HSE06 hybrid DFT run on Al replacing Ga, plus added H, near the interface of an amorphous HfO2 layer on amorphous InGa3Zn2O8, in the amorphous InGa3Zn2O8, 1.1 Å away from interface 1 (remark: one site in one model; not checked against measurements) finished: binding energy relative to interstitial H 4.9 Å into amorphous InGa3Zn2O8, bound positive, Fermi level at the amorphous InGa3Zn2O8 valence band edge = 0.03 eV, binding energy (positive if bound) relative to interstitial H 4.9 Å into the amorphous InGa3Zn2O8, Fermi level at mid-gap of amorphous InGa3Zn2O8 = 0.03 eV, H binding energy relative to interstitial H 4.9 Å into a-InGa3Zn2O8, positive if bound, EF at the CBM of a-InGa3Zn2O8 = 0.03 eV